Simulation summary

hybrid DFT (HSE06) predicts that hexagonal Zr3Ti2Sb3 in #193 has an electronic DOS in a window of about ±0.4 eV centered on the Fermi energy of 0.668 states/eV per atom. DFT (LDA) gives tetragonal ScFeSi in #129 an electronic DOS in a window of about ±0.4 eV centered on the Fermi energy of 0.802 states/eV per atom. DFT (PBEsol) gives As substituting for P (site 3 of 3) in La2Ni4GeP3 in Cmm2 (1 in 9) an electronic DOS in a window of about ±0.4 eV centered on the Fermi energy of 0.523 states/eV per atom. BEEF-vdW predicts that Li(Ta) in rhombohedral TaS2 in #166 (substituted fraction x = 1/8) (remark: doubtful) has an electronic DOS in a window of about ±0.4 eV centered on the Fermi energy of 0.343 states/eV per atom. HSE06+D3(BJ) predicts that V(W)^0 (site 1 of 2) in monoclinic TaW2MoSe8 in #8 (24-atom host supercell) (remark: doubtful: the average over energy may be far from the value at the Fermi level itself, and can even change the other way) has an electronic DOS in a window of about ±0.4 eV centered on the Fermi energy of 0.227 states/eV per atom. hybrid DFT (HSE06) predicts that V(Y)^0 in cubic YZrMo4 in #216 (24-atom host supercell) has an electronic DOS in a window of about ±0.4 eV centered on the Fermi energy of 0.857 states/eV per atom. DFT (r2SCAN) predicts that tetragonal Mn2B in #140 has an electronic DOS in a window of about ±0.4 eV centered on the Fermi energy of 0.919 states/eV per atom. DFT (r2SCAN) gives Y(Pa) in tetragonal PaP2 in #129 (substituted fraction x = 1/8) (remark: doubtful) an electronic DOS in a window of about ±0.4 eV centered on the Fermi energy of 0.583 states/eV per atom. DFT (PBEsol) predicts that Br(S) (3-fold site) in rhombohedral Hf5S8 in #166 (substituted fraction x = 1/16) has an electronic DOS in a window of about ±0.4 eV centered on the Fermi energy of 0.343 states/eV per atom. HSE03 gives Rh(Pt)^0 in orthorhombic Rh2Pt in #62 (24-atom host supercell) an electronic DOS in a window of about ±0.4 eV centered on the Fermi energy of 1.195 states/eV per atom. optB86b-vdW gives As(O) in tetragonal IrO2 in #136 (substituted fraction x = 1/16) an electronic DOS in a window of about ±0.4 eV centered on the Fermi energy of 0.473 states/eV per atom. DFT (PBEsol) predicts that tetragonal Zr2Ni2Ag in #127 has an electronic DOS in a window of about ±0.4 eV centered on the Fermi energy of 0.755 states/eV per atom. hybrid DFT (HSE06) predicts that Y(Rh)^0 (site 2 of 3) in tetragonal Y4Rh3Bi8 in #115 (30-atom host supercell) has an electronic DOS in a window of about ±0.4 eV centered on the Fermi energy of 0.501 states/eV per atom. DFT (PBEsol) predicts that Ga substituting for Ge in Nb4GeC2Sb in P-6m2 (1 in 4) has an electronic DOS in a window of about ±0.4 eV centered on the Fermi energy of 0.470 states/eV per atom. vdW-DF-C09 predicts that rhombohedral Ba6IrPt2 in #148 has an electronic DOS in a window of about ±0.4 eV centered on the Fermi energy of 0.609 states/eV per atom. DFT (PBEsol) predicts that V(Ag)^0 (site 4 of 5) in tetragonal Ag5Cu4 in #107 (36-atom host supercell) (remark: doubtful: it relaxed to a cell whose proportions differ from the given one's by over 8%) has an electronic DOS in a window of about ±0.4 eV centered on the Fermi energy of 0.298 states/eV per atom.